{"formula": "Au₅Ga₂SnPb intermetallic", "sg": "Cm", "xc": "vdW-DF-cx", "remark": "doubtful: it includes the strain energy of another functional's geometry", "Au₅Ga₂Sn₂–Au₅Ga₂Pb₂ mixing energy (P1̄ endmembers as reference) [meV/atom]": 1.826}